Zn3Se2S in Cc / r2SCAN shifted to the HSE06 gap / refractive index in the long-wavelength limit: 2.41 / ε∞: 5.79 / index of refraction n for 589 nm light: 2.54 / Δn(λ → ∞): 0.000 / birefringence Δn at 589 nm: 0.002 / threshold energy for direct absorption of 1 per micrometer: 2.72 eV
Cu2NiSc4Zn in R-3m, no. 166 / r²SCAN / Sc 3d PDOS at EF (states/eV/Sc atom): 0.67 / Ni 3d PDOS at EF (states/eV/Ni atom): 0.36 / Cu 3d PDOS at EF (states/eV/Cu atom): 0.096 / Zn 3d PDOS at EF (states/eV/Zn atom): 0.013
TiCo6Ge6 in P6/mmm / r²SCAN / average volume per atom: 12.6 Å3/atom
Ca7GeN6 in Pbcn, no. 60 / r²SCAN / avg. Bader charge (Ca): 1.41 e / avg. Bader charge (Ge): 1.80 e / avg. Bader charge (N): -1.94 e